DFT results

LaTi2Zn (P4mm) | DFT-HSE06 | elastic constant C13 67.86 GPa | elastic constant C33 115.4 GPa | elastic constant C44 53.05 GPa | Poisson's ratio (Hill average) 0.263 | longitudinal speed of sound in a polycrystal 4.730 km/s | transverse speed of sound in a polycrystal 2.681 km/s
HfZrMoAu (P4mm) | DFT-PBEsol | elastic constant C13 123.6 GPa | elastic constant C33 199.0 GPa | elastic constant C44 46.96 GPa | Drude plasma energy (mean over directions) 4.795 eV | Drude plasma energy (in the basal plane) 4.748 eV | Drude plasma energy (along c) 4.887 eV
Ba5Au2O8 (I4/mmm) | DFT-PBEsol | elastic constant C13 45.39 GPa | elastic constant C33 159.5 GPa | elastic constant C44 30.90 GPa | Poisson's ratio (Hill average) 0.329
Ba2HgCu (R3m) | DFT-PBEsol | elastic constant C13 7.92 GPa | elastic constant C33 16.67 GPa | elastic constant C44 4.88 GPa | Poisson's ratio (Hill average) 0.347 | longitudinal speed of sound in a polycrystal 2.003 km/s | transverse speed of sound in a polycrystal 0.970 km/s
Na2HfTeO6 (R-3) | DFT-PBEsol | elastic constant C13 84.72 GPa | elastic constant C33 236.2 GPa | elastic constant C44 63.74 GPa | Poisson's ratio (Hill average) 0.266 | longitudinal speed of sound in a polycrystal 6.242 km/s | transverse speed of sound in a polycrystal 3.522 km/s
NbRu2Cu (P4/mmm) | HISS | elastic constant C13 254.1 GPa | elastic constant C33 331.2 GPa | elastic constant C44 186.9 GPa | Poisson's ratio (Hill average) 0.318 | longitudinal speed of sound in a polycrystal 6.207 km/s | transverse speed of sound in a polycrystal 3.210 km/s
Y2InAlS6 (R3) | DFT-PBEsol | elastic constant C13 51.66 GPa | elastic constant C33 88.59 GPa | elastic constant C44 19.58 GPa | Poisson's ratio (Hill average) 0.366 | longitudinal speed of sound in a polycrystal 5.168 km/s | transverse speed of sound in a polycrystal 2.373 km/s
KMg4As3 (P4/mmm) | DFT-PBEsol | elastic constant C13 8.42 GPa | elastic constant C33 40.99 GPa | elastic constant C44 0.40 GPa
CsRb2Au3As2 (R-3m) | DFT-PBEsol | elastic constant C13 18.70 GPa | elastic constant C33 48.80 GPa | elastic constant C44 11.09 GPa | Poisson's ratio (Hill average) 0.311 | longitudinal speed of sound in a polycrystal 2.232 km/s | transverse speed of sound in a polycrystal 1.170 km/s
HgSnSe (P3m1) | DFT-HSE06 | elastic constant C13 12.65 GPa | elastic constant C33 12.95 GPa | elastic constant C44 4.85 GPa | Poisson's ratio (Hill average) 0.355 | longitudinal speed of sound in a polycrystal 1.847 km/s | transverse speed of sound in a polycrystal 0.876 km/s
Pb2CdS2Se (P3m1) | DFT-PBEsol | elastic constant C13 50.51 GPa | elastic constant C33 89.26 GPa | elastic constant C44 32.05 GPa | Poisson's ratio (Hill average) 0.326 | longitudinal speed of sound in a polycrystal 3.594 km/s | transverse speed of sound in a polycrystal 1.826 km/s
Zr2Co (I4/mmm) | DFT-HSE06 | elastic constant C13 73.24 GPa | elastic constant C33 177.2 GPa | elastic constant C44 73.06 GPa | largest spin moment on one atom 1.796 μB | Poisson's ratio (Hill average) 0.256 | longitudinal speed of sound in a polycrystal 5.295 km/s
YRhH6 (R-3m) | DFT-HSE06 | elastic constant C13 43.47 GPa | elastic constant C33 135.2 GPa | elastic constant C44 37.73 GPa | Poisson's ratio (Hill average) 0.248 | longitudinal speed of sound in a polycrystal 5.399 km/s | transverse speed of sound in a polycrystal 3.126 km/s
YLuZr (P3m1) | DFT-PBEsol | elastic constant C13 24.98 GPa | elastic constant C33 113.0 GPa | elastic constant C44 22.46 GPa | Drude plasma energy (mean over directions) 3.608 eV | Drude plasma energy (in the basal plane) 3.973 eV | Drude plasma energy (along c) 2.735 eV
TiNiAg (I4mm) | DFT-HSE06 | elastic constant C13 102.5 GPa | elastic constant C33 196.3 GPa | elastic constant C44 74.32 GPa | Poisson's ratio (Hill average) 0.317
Hf2GaC (R-3m) | HISS | elastic constant C13 72.64 GPa | elastic constant C33 273.1 GPa | elastic constant C44 96.86 GPa | Poisson's ratio (Hill average) 0.215 | longitudinal speed of sound in a polycrystal 5.115 km/s | transverse speed of sound in a polycrystal 3.081 km/s